DFT results

With DFT (PBEsol), we obtain for SrZnSi in P-6m2 a formation energy of -0.44 eV/atom.
Calculations on MoBeB4 in P-6m2 with r2SCAN meta-GGA yield a formation energy of -0.18 eV/atom.
Calculations on NaI in P63/mmc with r²SCAN+rVV10 yield a formation energy of -1.47 eV/atom. Experiment gives NaI (rock salt (B1), Fm-3m) a formation enthalpy of -287.9 kJ/mol, or -1.492 eV/atom (298 K).
Calculations on Li6SrRh in R-3m with r2SCAN meta-GGA yield a formation energy of 0.00 eV/atom.
With r²SCAN+rVV10, we obtain for MgSc2Te2I4 in C2/m a formation energy of -1.35 eV/atom.
With r2SCAN meta-GGA, we obtain for NaAlF4 in Pnc2 a formation energy of -3.59 eV/atom.
Calculations on Ca2Ir2Ge in C2/m with r2SCAN meta-GGA yield a formation energy of -0.46 eV/atom.
With r2SCAN meta-GGA, we obtain for Cu3Te2 in P4mm a formation energy of -0.04 eV/atom.